Simulation summary

Compound & System & Theory & Remark & l = 0 component of the spin population in the atom's PAW augmentation sphere [electrons] & p-projected spin density integrated over the atomic PAW sphere [electrons] & d-orbital spin population in the atom's PAW sphere [electrons] \\
\hline
amorphous InGaZnO$_4$ with a low mass density of 5.53 g cm⁻³ & In atom (neighbours O at 2.05, 2.09, 2.11, 2.15 and 2.49 Å; nearest metal Ga at 3.04 Å; 3.69 Å from the defect) at an O vacancy holding one H (charge 0; as H on metal; the missing O was bonded to 2 In and 1 Zn; nearest metals Zn at 1.9 Å, In at 2.2 Å, In at 2.2 Å, In at 3.2 Å and Zn at 3.2 Å) & r2SCAN & a learned potential made the glass; it may ionize in a larger cell; this form is never the stable one in HSE06 & 0.002 & 0.001 & 0.000 \\
indium gallium oxide (amorphous, 1 In per 5 Ga) & Ga atom (neighbours O at 1.83, 1.85 and 1.87 Å; nearest metal Ga at 2.71 Å; 1.9 Å from the defect) with the most spin in its sphere at an O vacancy (charge +1; the missing O was bonded to 3 Ga; nearest metals Ga at 1.5 Å, Ga at 1.9 Å, Ga at 2.1 Å, Ga at 3.2 Å and Ga at 3.5 Å) & r2SCAN & a learned potential made the glass; this form is never the stable one in HSE06 & 0.111 & 0.126 & 0.004 \\